First-principles data

compound, symmetry, system, functional, N(E) within ~0.4 eV of EF [states/eV per atom]
cubic Ti₃Sn, Pm3̄m, "substitutional germanium impurity at the tin site, 1 in 8", PBEsol, 1.409